r²SCAN+rVV10 run on cubic NaPrTe2 (Fd-3m, no. 227), (210) slab, Pr0.5Te0.5 (out of NaPrTe2) termination above NaPr0.5Te1.5 (out of NaPrTe2) and NaPrTe2 finished: Δz of surface Te (positive away from the slab center) = 0.10 Å, Δz of surface Pr (positive away from the slab center) = -0.17 Å
r²SCAN+rVV10 run on rhombohedral RbYS2 (R-3m, no. 166), (10-11) slab, half a layer of Rb termination above S finished: Δz of surface Rb (positive away from the slab center) = 0.24 Å
r²SCAN run on triclinic Ba5In5O12 (P-1, no. 2), (010) slab, half a layer of InO termination above BaO finished: Δz of surface In (positive away from the slab center) = 0.19 Å, Δz of surface O (positive away from the slab center) = -0.51 Å
r²SCAN run on GaP2O6F (C2/c), (021) surface, ending in O over PO2F finished: Δz of surface O (positive away from the slab center) = 0.28 Å
r²SCAN+rVV10 run on monoclinic Al2Te5 (C2/m, no. 12), (001) slab, half a layer of Te termination above Te and AlTe finished: Δz of surface Te (positive away from the slab center) = -0.32 Å
r²SCAN run on zinc-blende CdO, (100) slab, half a layer of Cd termination above O finished: Δz of surface Cd (positive away from the slab center) = -0.73 Å
r²SCAN run on hexagonal LiHg3 (P63/mmc, no. 194), (10-11) slab, 2 Hg termination above LiHg finished: Δz of surface Hg (positive away from the slab center) = 0.07 Å
r²SCAN run on orthorhombic Nb3B3C (Cmcm, no. 63), (001) slab, Nb3B3C termination above Nb3B3C finished: Δz of surface Nb (positive away from the slab center) = -0.09 Å, Δz of surface B (positive away from the slab center) = -0.07 Å, Δz of surface C (positive away from the slab center) = -0.04 Å
r²SCAN run on orthorhombic-I ZrO2 (Pbca), (112) surface, ending in O over 2 O finished: Δz of surface O (positive away from the slab center) = -0.10 Å
r²SCAN run on Zn2AsPO7 (Cm), (010) surface, ending in Zn over O finished: Δz of surface Zn (positive away from the slab center) = -1.21 Å
r²SCAN run on orthorhombic YNiSi (Pnma, no. 62), (101) slab, Y termination above YNiSi finished: Δz of surface Y (positive away from the slab center) = -0.03 Å
r²SCAN run on orthorhombic VO2 (Pbca, no. 61), (021) slab, 2 O termination above 2 V finished: Δz of surface O (positive away from the slab center) = 0.03 Å